DFT results

Compound, Case, Functional, Remark, "IR intensity gain per cell, expressed as a single line of equal peak height [km/mol]"
(101)-oriented alpha-cristobalite SiO2 with 4.9 Q3 Si-OH surface sites per nm², "gain peak (mostly the antisymmetric deformation of CH3 bonded to C) in the infrared difference spectrum (after less before, reacting groups only, field normal to the surface, 20 cm-1 line width) of the step O-H* + Hf(OEt)4 → O-Hf(OEt)3* + EtOH, simulation cell of 1.6 nm²", r2SCAN+rVV10, not checked against measurements; the product may have lower forms, 4.9
Si(100)-(2×1) surface made up of H–Si–Si–NH2 dimers with all NH2 groups on one side of the row, "gain peak (mostly the symmetric N-H stretch of NH2 bonded to Si) in the infrared difference spectrum (after less before, reacting groups only, field normal to the surface, 20 cm-1 line width) of the step N-H* + SiMe3(NMe2) → N-SiMe3* + HNMe2, simulation cell of 1.2 nm²", r2SCAN+rVV10, not checked against measurements; the product may have lower forms, 1.2
clean (2 × 1) Ge(001) surface, "gain peak (mostly the antisymmetric P-H stretch of PH2 bonded to Ge) in the infrared difference spectrum (after less before, reacting groups only, field normal to the surface, 20 cm-1 line width) of the step PH3(g) → PH2* + H* (at the two atoms of one dimer (bare Ge and bare Ge)), simulation cell of 2.6 nm²", r2SCAN+rVV10, not checked against measurements; the product may have lower forms, 2.7
amorphous InGaZnO4 with 6.9 OH per nm², "gain peak (mostly the O-H stretch of hydrogen-bonded OH bonded to two Zn) in the infrared difference spectrum (after less before, reacting groups only, field normal to the surface, 20 cm-1 line width) of the step O-H* + O-ZnEt* → (O)2Zn* + C2H6 (earlier: ZnEt2 binds at O-H and loses Et as C2H6), 1.2 nm² cell", r2SCAN+rVV10, "not checked against measurements; one small patch, and a learned potential made the glass; the product may have lower forms", 19
pristine GaN(10-10), "gain peak (mostly the umbrella of CH3 bonded to Si) in the infrared difference spectrum (after less before, reacting groups only, field normal to the surface, 20 cm-1 line width) of the step SiMe3(NMe2) → SiMe3* + NMe2*, simulation cell of 1.0 nm²", r2SCAN+rVV10, not checked against measurements; the product may have lower forms, 27
bare Mo(110), "gain peak (mostly the C-O stretch of O bonded to C and two Mo; the higher in wavenumber of 2 such) in the infrared difference spectrum (after less before, reacting groups only, field normal to the surface, 20 cm-1 line width) of the step CoCp(CO)2 → Co(C5H5)(CO)* + CO*, 1.1 nm² cell", r2SCAN+rVV10, not checked against measurements; the product may have lower forms, 15
pristine Ru(0001) slab, "gain peak (mostly the C-H stretch of CH3 bonded to C; the higher in wavenumber of 2 such) in the infrared difference spectrum (after less before, reacting groups only, field normal to the surface, 20 cm-1 line width) of the step AlMe2(OiPr) → AlMe(OiPr)* + Me*, simulation cell of 1.0 nm²", r2SCAN+rVV10, not checked against measurements; the product may have lower forms, 15